PBEsol+DMFT gives MnP-type palladium monosilicide [Pnma] (+0.75% uniaxial strain along [010]) a largest lasting moment of a d shell in the paramagnet of 0.000 μB, a largest instantaneous moment of a d shell of 0.780 μB and a mass enhancement of the quasiparticles of 1.014.
PBEsol+DMFT gives MnCo2Al2Ga2 [P4mm] a largest lasting moment of a d shell in the paramagnet of 1.560 μB, a largest instantaneous moment of a d shell of 2.355 μB and a mass enhancement of the quasiparticles of 2.688.